{"formula": "Si-H oxidation of SiH₃-H by ClO⁻(aq)", "case": "3 additional explicit water molecules, 1 M etchant, stepwise oxidation", "xc": "ωB97M-V/SMD//B3LYP-D4", "remark": "this method missed its lab check; the change with temperature is unreliable; only the oxidant's O transfer was searched, and its Cl transfer may be much faster", "Gibbs energy of activation at 80 °C taken as the largest increase from the reactants or any preceding minimum [kJ mol⁻¹]": 101.7, "common logarithm of the transition-state theory (TST) rate per bond per second in 1 molar etchant at 80 °C": -2.2}
{"formula": "hexagonal La₂O₃", "case": "pair made of an Y-on-La substitution and interstitial O, charge -1, spin 1/2, about Cs symmetry, nucleus: La with 7 O at 2.38 to 2.84 Å, 3.55 Å from the atom with the most spin, mean of 2 alike", "xc": "HSE06", "remark": "this charge is never the stable one", "Voronoi spin population of the atom [electrons]": -0.003, "d-projected spin magnetization within the atom's PAW sphere [electrons]": -0.002, "f-orbital spin population in the atom's PAW sphere [electrons]": -0.001}
{"formula": "MgO", "case": "pair made of a B-on-Mg substitution and a Ti-on-Mg substitution, charge 0, spin 3/2, about C1 symmetry, nucleus: Ti with 6 O at 2.08 to 2.26 Å, part of the defect and with the most spin", "xc": "HSE06", "remark": "not checked against measurements; a state with opposed spins is lower; the ground state is unsure", "⁴⁷Ti quadrupolar coupling constant [MHz]": -24.6, "asymmetry parameter of the electric-field-gradient (EFG) tensor": 0.24}
{"formula": "splitting of In(OH)₂(H₂O)-OIn(OH)₂(H₂O) (model cluster for In₂O₃) at its In–O bond by the HF₂⁻ anion together with the NH₄⁺ cation in aqueous medium", "case": "microsolvated by 3 additional H2O, c(preassociated etchant) = 1 mol/L, entering ligand first adds to the metal center", "xc": "r²SCAN-D4/SMD//B3LYP-D4", "remark": "this method missed its lab check; the change with temperature is unreliable; the metal has fewer neighbors than in many solids, so may react far more easily than its film; the metal may hold too few waters; ωB97M-V's barriers on metals are below measured ones; forms with a further bridge, which can be much lower, were left out", "lg(k/s⁻¹) per bond from Eyring theory at 80 °C and c(preassociated etchant) = 1 mol/L": 4.5}
{"formula": "ZrO₂(-111) (monoclinic, clean surface)", "case": "C atom (in C12H10Co2O6; bonded to H, C and 2 Co) of reacted dicobalt hexacarbonyl tert-butylacetylene (rearranged), at a coverage of 0.75/nm²", "xc": "r²SCAN ΔSCF on r²SCAN+rVV10 geometries", "remark": "its lab check passed, but had no case like this; other products may be lower", "binding energy Eb of the carbon 1s level with respect to the vacuum level of the surface without adsorbates (calibrated to one measured line) [eV]": 289.87}
{"formula": "aqueous cleavage of the Si-C bond of SiF3-C≡CH (a cluster model of a low-k film, as made or after a plasma) by OH⁻", "case": "microsolvated by 3 extra waters, 1 mol/L etchant, associative route, not the most favorable path found", "xc": "PBE0-D3(BJ)/SMD//B3LYP-D4", "remark": "this method missed its lab check; rough, as a constrained structure stands in for a saddle", "Gibbs energy of activation at 25 °C taken as the largest increase from the reactants or any preceding minimum [kJ mol⁻¹]": 83.6}
{"formula": "alpha-Al₂O₃", "case": "pair made of a Mg-on-Al substitution and a N-on-O substitution, charge +1, spin 1/2, about C1 symmetry, nucleus: Al with 5 O at 1.86 to 1.96 Å and 1 N at 2.06 Å, 2.06 Å from the atom with the most spin", "xc": "HSE06", "remark": "the isotropic part lacks core polarization", "²⁷Al isotropic hyperfine coupling constant [MHz]": -17.0, "²⁷Al dipolar hyperfine coupling b (A∥ = a_iso + 2b) [MHz]": 1.30}
{"formula": "a-GaZnO (Ga:Zn = 5:1)", "case": "13 non-hydroxyl O atoms (those within 4 Å of the defect) at interstitial H (charge -1; as a hydroxyl; nearest metals Ga at 2.3 Å, Ga at 2.4 Å, Ga at 2.6 Å, Zn at 2.7 Å and Ga at 3.1 Å)", "xc": "r2SCAN", "remark": "not checked against measurements; a learned potential made the glass; metals trap two of the electrons; without the cell's charged background, about 0.2 eV higher per unit of positive charge", "mean initial-state chemical shift in O 1s binding energy with respect to the same sites in the defect-free host [eV]": -0.19}
{"formula": "diamond-cubic Ge", "sg": "Fd-3m", "case": "As on Ge's site next to a vacancy of Ge, net spin 1 μB at charge -2 and 0 μB at charge -3", "xc": "DD-r²SCAN", "remark": "less sure for a partly filled level; depends on the cell's size", "E(2-/3-) - E_VBM [eV]": 0.58, "E_CBM - E(2-/3-) [eV]": 0.12}
{"formula": "the reaction AlH(CH3)2* → Al(CH3)2* + H* on Al-terminated γ-TiAl(110) precovered with 7.3 Br per nm²", "case": "1.37 nm² cell", "xc": "RPBE//rev-vdW-DF2", "remark": "the layer has a lower arrangement that the search missed; the barrier may be too high, as the path starts above the reactants' lowest state; the saddle has no imaginary mode on a rigid slab; the surface itself rearranges; may include a further rebuilding of the surface; any barrier to entering the layer is left out", "apparent activation energy relative to the gas-phase reactant [eV]": 0.66}
{"formula": "Al2O3 on Al0.25Ga0.75N(0001)", "case": "Al atom (bonded to 5 O at 1.80 to 2.08 Å; 1.9 Å from the defect's centre; 2.9 Å into the amorphous Al2O3 from the interface at the Ga face (0001) of Al0.25Ga0.75N) at an O vacancy (charge 0; 3.0 Å into the amorphous Al2O3 from the interface at the Ga face (0001) of Al0.25Ga0.75N) in a stack", "xc": "PBEsol ΔSCF on HSE06 geometries", "remark": "atoms' shifts narrowly missed their lab check; one small model of the interface; the glass has partly ordered; the frozen core made Al's shifts 12% off in test molecules", "Al 2p BE shift vs. the same atom without the defect [eV]": -0.58, "initial-state Al 2p binding energy shift relative to the same atom in the defect-free structure [eV]": -0.06, "final-state component of the Al 2p CLS vs. the same atom in the defect-free cell [eV]": -0.52}
{"formula": "rutile GeO2", "sg": "P42/mnm", "case": "Y on Ge's site, net spin 1 μB at charge 0 and 0 μB at charge -1", "xc": "HSE06", "E(0/-) - E_VBM [eV]": 0.34, "E_CBM - E(0/-) [eV]": 3.43}
{"formula": "W", "sg": "Im-3m, no. 229", "case": "ordered alloy with Cd substituting for 1 of 16 W atoms, neutral W₁₅Cd supercell, space group Pm-3m, uniaxial tension along [100], transverse stresses relaxed", "xc": "r2SCAN", "volume change at 15% tensile strain [%]": 4.0, "volume change at 17.5% tensile strain [%]": 4.3, "volume change at 18.8% tensile strain [%]": 4.3, "volume change at 20% tensile strain [%]": 3.9}
{"formula": "sphalerite (ZnS)", "case": "P-on-S substitution", "xc": "DD-RSH-CAM", "d_min(P–Zn), q = -1 [angstrom]": 2.28, "P displacement from the ideal lattice site, charge state -1 [angstrom]": 0.01}
{"formula": "OH-functionalized amorphous InGaZnO₄ (6.9 groups/nm²)", "case": "reaction O-ZnMe* + H2O → O-Zn(OH)* + CH4 (co-reactant's ligand exchange; following O-H* + ZnMe2 → O-ZnMe* + CH4; the grafted Zn is bonded to two O of the surface), 1.16 nm² supercell", "xc": "transition-state theory on HSE06-D3(BJ)//r²SCAN+rVV10", "remark": "r2SCAN+rVV10 missed its lab check on barriers; a lower path may exist; one patch of a glass that a learned potential made; the barrier may be largely the molecule's release from another site", "log10(kf/s⁻¹) at 400 °C starting from the adsorbed pre-reaction complex": 1.8}
{"formula": "β-Ga₂O₃", "case": "Mo-on-Ga substitution, gallium site having 4 oxygen neighbours, mean distance 1.84 Å, excess of spin-up over spin-down worth 0 μB at charge +3 and 1 μB at charge +2, charge +2 relaxed to a metastable form", "xc": "HSE06", "remark": "such values missed their lab check", "emission bandwidth at 0 K for electron capture by a center of charge +3 [eV]": 0.51}
{"formula": "β-Si₃N₄(0001) surface with 6.0 NH₂/nm² and 6.0 NH/nm²", "case": "reaction N-W(NtBu)2(NMe2)* + N2H4 → N-W(NtBu)2(NHNH2)* + HNMe2 (co-reactant's ligand exchange; following N-H* + W(NtBu)2(NMe2)2 → N-W(NtBu)2(NMe2)* + HNMe2; the grafted W is bonded to one NH of the surface), 1.50 nm² supercell", "xc": "r²SCAN+rVV10", "length of the new tungsten–nitrogen bond in the reaction product [angstrom]": 1.95, "length of the new hydrogen–nitrogen bond in the reaction product [angstrom]": 1.03}
{"formula": "rhombohedral LaAlO3", "sg": "R-3c", "case": "Ca on La's site next to a vacancy of O, charge +1, atom: O with 2 Al at 1.85 to 1.95 Å, 3 La at 2.63 to 2.82 Å and 1 Ca at 2.65 Å, 2.5 Å from the defect", "xc": "r2SCAN", "net Bader charge on O in the ground state [e]": -1.58, "change in O Bader charge relative to the perfect crystal [e]": -0.03}
{"formula": "pristine Ni(111)", "case": "surface Ni atom (bonded to H and 9 Ni; level with the adsorbate-free surface's top heavy atom; one of 2 alike) beside the adsorbed product of the step SiH4 → SiH3* + H*, at a coverage of 1.20/nm²", "xc": "RPBE ΔSCF on r²SCAN+rVV10 geometries", "remark": "its lab check passed, but had no case like this; its calibration, in a metal, may not carry over; the product may have lower forms; about the mean of a spin-split line", "binding energy of the Ni 2p3/2 photoemission line (zero at the Fermi level, calibrated using one measured line) [eV]": 851.86}
{"formula": "Ta occupying an interfacial Si site in the coincidence-matched Si-terminated CoSi₂(111)/β-Si₃N₄(0001) heterostructure", "case": "substituting for Si 0.7 Å from the interface plane, one solute atom per 0.49 nm², matched at 4:1 surface cells, rotated by 0°, Si₃N₄ strained by -1.2% and -1.2%", "xc": "r2SCAN", "remark": "not checked against measurements; an idealized interface, with no sites tried inside the Si3N4; depends on the coverage, as the cell is narrow", "solute segregation energy, referenced to a substitutional site in bulk CoSi₂ (negative values favour segregation) [eV]": -0.20}
{"formula": "first transition state in the aqueous cleavage of the Si-O bond of Si(OH)3-OGe(OH)3 (a cluster model of SiGe's oxide) by HO2⁻ (keeping its O-O bond)", "case": "3 further explicit waters, etchant at 1 mol/L, associative path; at this point: Si-O forms", "xc": "B3LYP-D4/C-PCM", "internuclear distance of the scissile Si–O bond to the leaving group [angstrom]": 1.639, "magnitude of the imaginary frequency ν‡ [cm⁻¹]": 156, "r(Si–O, forming) [angstrom]": 2.383, "∠(incoming group···central atom–leaving group) [deg]": 83}
{"formula": "Ni₂Al₃", "sg": "P-3m1, no. 164", "case": "O atoms dispersed at random in the lattice interstices, 3.0 per 100 lattice sites, begun near sites of Ni, with those atoms pushed between the sites instead", "xc": "r²SCAN on PBEsol geometries", "remark": "not fully relaxed", "ΔE per interstitial, started instead from the MLIP-selected site [eV]": 0.75, "change in energy per interstitial if begun instead on the site that a DFT search chose [eV]": 0.75}
{"formula": "Mg on Hf's site near the interface of monoclinic HfO2(001) on amorphous SiO2", "case": "1.2 Å into the monoclinic HfO2 from interface 2, at a site bonded to 7 O", "xc": "HSE06", "remark": "one site in one model; this method missed its lab check", "isotropic 17O hyperfine splitting constant of the atom bearing the most spin density, in the +1 charge state [MHz]": -41.2}
{"formula": "BP (F-43m) with C on 6.25% of the B sites (2.7×10²¹ cm⁻³)", "case": "periodic array of neutral dopants, at the undoped r2SCAN lattice, no spin-orbit coupling", "xc": "TASK on r²SCAN geometries", "remark": "not checked against measurements", "Fermi level referenced to the CBM in the charged, jellium-compensated undoped cell with as many conduction electrons [eV]": 0.500}
{"formula": "amorphous In₂O₃", "case": "O atom (bonded to 4 In; 2.93 Å from the defect) at an O vacancy with one H 2.6 Å away (charge -1; as H on metal; the missing O was bonded to 4 In; the metals nearest to the vacant site are In at 1.8 Å, In at 2.1 Å, In at 2.3 Å, In at 3.0 Å and In at 3.9 Å)", "xc": "HSE06 on r²SCAN geometries", "remark": "such values missed their lab check; a learned potential made the glass; it may ionize in a larger cell; metals trap two of the electrons, and in HSE06 such forms are almost never as stable as charge +1", "¹⁷O quadrupolar coupling constant C_Q [MHz]": 3.34}
{"formula": "OsAl", "sg": "Pm-3m", "case": "Mn migration by the vacancy mechanism, on Al's site, paired with a vacancy of Al", "xc": "RPBE on r²SCAN geometries", "remark": "not checked against measurements; in the lowest pair an atom of Os has filled the Al vacancy and left its own site empty", "impurity–vacancy binding energy (positive if attractive) [eV]": 0.01}
{"formula": "ZrO₂ in the polar orthorhombic Pca2_1 structure with Al replacing 6.25% and Si replacing 3.12% of the cations, charge-balanced by vacancies on 1.56% of the O sites", "case": "unstressed, disorder represented by a single Zr₂₉Al₂SiO₆₃ quasirandom cell", "xc": "r²SCAN+rVV10", "remark": "the polar phase is strongly distorted", "mean polar off-site displacement of the anion sublattice from fluorite [angstrom]": 0.182}
{"formula": "pristine Ag(111)", "case": "ordered monolayer of the alcohol C10H5F17O (R-OH → RO* + ½ H2, R = 1H,1H,2H,2H-perfluorodecyl), coverage 2.78 molecules nm⁻², 1 per surface cell", "xc": "rev-vdW-DF2", "remark": "not checked against measurements", "grafting energy per molecule from the vapour onto the ungrafted surface (favourable when negative) [eV]": -0.44, "monolayer formation energy per unit area from the uncoated surface and the gas (negative if favourable) [eV/nm²]": -1.2, "substrate work function before coating [eV]": 4.77}
{"formula": "protonolysis reaction RuO(OH)F₃(g) + H₂O(g) → RuO(OH)₂F₂(g) + HF(g)", "xc": "ωB97X-D3(BJ)", "reaction entropy ΔSr (298 K, 1 bar) [J/(mol K)]": -20.1, "ΔZPVE from reactants to products [kJ mol⁻¹]": 1.0}
{"formula": "Al(C₂H₅)F on the Al-terminated (110) surface of D0₂₃ ZrAl₃", "xc": "rev-vdW-DF2", "r(Al–F) within the adsorbate [angstrom]": 1.87}
{"formula": "non-crystalline In–Ga–Zn oxide with [In]:[Ga]:[Zn] = 1:4:1", "case": "In atom (bonded to 6 O; 3.01 Å from the defect) at interstitial H (charge -1; as a hydroxyl; nearest metals Ga at 2.5 Å, Zn at 2.7 Å, In at 2.7 Å, Ga at 3.0 Å and In at 3.0 Å)", "xc": "r2SCAN", "remark": "such values missed their lab check, which had only other elements; a learned potential made the glass; it may ionize in a larger cell; metals trap two of the electrons, and in HSE06 such forms are almost never as stable as charge +1; includes a lasting rearrangement of the glass", "¹¹⁵In quadrupolar coupling constant C_Q [MHz]": 243, "EFG tensor asymmetry": 0.32}
{"formula": "non-crystalline In–Ga–Zn oxide with [In]:[Ga]:[Zn] = 1:3:2", "case": "O atom (neighbours Ga at 1.88 Å (which has 5 O), Zn at 1.99 Å (4 O), Ga at 2.09 Å (4 O), In at 2.24 Å (6 O); 3.84 Å from the defect) at interstitial H (charge -1; as H on metal; nearest metals Ga at 1.8 Å, In at 1.9 Å, Ga at 3.1 Å, Ga at 3.3 Å and Ga at 3.3 Å)", "xc": "HSE06 ΔSCF on r²SCAN geometries", "remark": "not checked against measurements; a learned potential made the glass; usually not the lowest form at this charge; includes a lasting rearrangement of the glass; without the cell's charged background, about 0.2 eV higher per unit of positive charge", "core-electron binding energy shift ΔCEBE of O 1s from the O mean in the defect-free film [eV]": 0.01}